Computed values

According to DFT-LDA, a 5-layer stack of WSe2 in AbA CaC BcB CbC BcB stacking (site letters run upward through the stack, cations lowercase and anions uppercase) (remark: not checked against measurements) has a vdW gap d_vdW between layers 1 and 2 from the bottom (atomic plane to atomic plane) of 3.081 Å, a vdW gap d_vdW between layers 2 and 3 from the bottom (atomic plane to atomic plane) of 3.090 Å, a vdW gap d_vdW between layers 3 and 4 from the bottom (atomic plane to atomic plane) of 3.075 Å and a vdW gap d_vdW between layers 4 and 5 from the bottom (atomic plane to atomic plane) of 3.066 Å.